Calculated properties

We ran r2SCAN meta-GGA on LaPt3P in P4mm and found that its ε1 at 633 nm is -5.2 and its ε2 at 633 nm is 16.